{"formula": "iridium", "sg": "Fm-3m, No. 225", "case": "random substitution of iridium by vanadium, concentration of 2.9 per 100 host sites", "xc": "PBEsol", "root mean square deviation (RMSD) of atomic positions from the lattice sites [Å]": 0.02, "maximum principal strain of any cell against the equal-volume ideal crystal, uncertainty up to 2 percentage points [%]": 0.1}
{"formula": "copper", "sg": "Fm-3m, No. 225", "case": "(100) cleavage with Y replacing Cu atoms at the fracture plane, Y areal density 3.92 nm⁻², i.e. 1 per 4 in-plane primitive cells, uncharged cell, interlayer spacing 1.79 Å at the cut", "xc": "RPBE on rescaled r2SCAN geometries", "remark": "the same calculation in r2SCAN missed its lab check", "segregation energy per Y atom from the bulk to the relaxed fracture surface (negative for an embrittler) [eV]": -1.37, "relative change in relaxed W_sep vs. the pure crystal [%]": -32.7}